{"formula": "ordered Hf₀.₅Zr₃Ti₂.₅FeSe₂", "sg": "Cm, #8", "xc": "mBEEF", "remark": "doubtful: it includes the strain energy of another functional's geometry", "formation energy referenced to the P31m phases of Hf₃Zr₃FeSe₂ and Zr₃Ti₃FeSe₂ [meV/atom]": 8.884}
{"formula": "ordered Hf₁.₅Zr₃Ti₁.₅FeSe₂", "sg": "P31m, #157", "xc": "mBEEF", "remark": "doubtful: it includes the strain energy of another functional's geometry", "formation energy referenced to the P31m phases of Hf₃Zr₃FeSe₂ and Zr₃Ti₃FeSe₂ [meV/atom]": 23.24}